formula	system	functional	remark	long-range migration barrier from the lowest-energy site, charge state +1 [eV]
hydrogen interstitial (H_i) in amorphous Sn-Zn oxide with Sn:Zn = 1:1	averaged over samples	r²SCAN	a learned potential made the glass; the activation energy is too high, to judge by measurements on In-Ga-Zn oxides	1.20